- Ca₂Cu₃Si (Cm), (20-1) face, terminated by CaCu over Cu and, on the other side, terminated by Ca over Si: r2SCAN mean surface energy 0.73 J/m², mean tensile surface stress averaged over directions 0.8 N/m
- RuSbAs (Pmn2₁), (011) face, terminated by half a plane of Sb over As and, on the other side, terminated by half a plane of Sb over Sb and Ru: r2SCAN mean surface energy 1.34 J/m², mean tensile surface stress averaged over directions 0.8 N/m
- CuZnCr₄Se₈ (F-43m), (111) face, terminated by half a plane of Cr over Cu and, on the other side, terminated by half a plane of Cr over Zn: r2SCAN mean surface energy 0.78 J/m², mean tensile surface stress averaged over directions -0.3 N/m
- Ir₄Si₅ (P2₁/m), (001) face, terminated by Si over Si and 2 Ir and, on the other side, terminated by Si over Ir: r2SCAN mean surface energy 1.98 J/m², mean tensile surface stress averaged over directions -0.3 N/m
- Hf3GeO8 (P-43m), (100) surface, ending in 2 O over 2 Hf and, on the other side, ending in 2 O over HfGe: r2SCAN mean surface energy 1.61 J/m², filled surface states above valence top 0.47 eV, empty surface states below conduction bottom 0.60 eV, mean tensile surface stress averaged over directions 5.7 N/m
- In₄As₃Te (I-42m), (001) face, terminated by half a plane of In over 2 As and, on the other side, terminated by half a plane of In over AsTe: r2SCAN+rVV10 mean surface energy 0.61 J/m², mean tensile surface stress averaged over directions 1.3 N/m
- Sr₂In₃Bi₃ (Pmmm), (010) face, terminated by InBi (out of In₃Bi) over Sr₂Bi₂ and, on the other side, terminated by 2 In (out of In₃Bi) over Sr₂Bi₂: r2SCAN+rVV10 mean surface energy 0.64 J/m², mean tensile surface stress averaged over directions 0.6 N/m
- MnNi₄Ga₃ (R-3m), (10-11) face, terminated by half a plane of Ga over Ni, Ga, Ni and Ga and, on the other side, terminated by half a plane of Ga over Ni and Mn: r2SCAN mean surface energy 1.86 J/m², mean tensile surface stress averaged over directions 2.4 N/m
- Zr₄Co₃Rh (Pm), (001) face, terminated by half a plane of Co over Rh and, on the other side, terminated by half a plane of Co over Zr: r2SCAN mean surface energy 1.95 J/m², mean tensile surface stress averaged over directions 1.4 N/m
- ordered Ba₀.₀₆₂₅Sr₀.₉₃₇₅ (P4/mmm), (001) face, terminated by BaSr over 2 Sr and, on the other side, terminated by 2 Sr over 2 Sr, 2 Sr, 2 Sr, 2 Sr, 2 Sr and 2 Sr: r2SCAN mean surface energy 0.35 J/m², mean tensile surface stress averaged over directions 0.2 N/m
- Li2AgSn (F-43m), (100) surface, ending in LiSn over LiAg and, on the other side, ending in LiAg over LiSn: r2SCAN mean surface energy 0.92 J/m², mean tensile surface stress averaged over directions 0.5 N/m
- Y₂RuZn₄ (P4/nmm), (001) face, terminated by Y over 4 Zn and, on the other side, terminated by 2 Y over Y: r2SCAN mean surface energy 1.33 J/m², mean tensile surface stress averaged over directions 2.1 N/m